First-principles data

CaZn2N2 (P-3m1)
functional: a fit to the RPA's screening (on r2SCAN's bands)
range-separation parameter μ: 1.41 Å⁻¹

rubidium dichloroiodate (RbICl₂) (P2₁/c)
functional: a fit to the RPA's screening (on r2SCAN's bands)
range-separation parameter μ: 1.20 Å⁻¹

dirubidium telluride (Rb₂Te) (P6₃/mmc)
functional: a fit to the RPA's screening (on r2SCAN's bands)
range-separation parameter μ: 1.11 Å⁻¹

TlSiH₂Br (P2₁/m)
functional: a fit to the RPA's screening (on r2SCAN's bands)
range-separation parameter μ: 1.11 Å⁻¹

CsSbO2 (C2/c)
functional: a fit to the RPA's screening (on r2SCAN's bands)
range-separation parameter μ: 1.22 Å⁻¹

Hg3In2Se5I2 (P1)
functional: a fit to the RPA's screening (on r2SCAN's bands)
range-separation parameter μ: 1.16 Å⁻¹

Tl₂PdBr₆ (R3̄)
functional: a fit to the RPA's screening (on r2SCAN's bands)
range-separation parameter μ: 1.18 Å⁻¹

Ba2BiTaO6 (R-3)
functional: a fit to the RPA's screening (on r2SCAN's bands)
range-separation parameter μ: 1.35 Å⁻¹

BST 50/50 (BaSrTi₂O₆) (R3m)
functional: a fit to the RPA's screening (on r2SCAN's bands)
range-separation parameter μ: 1.44 Å⁻¹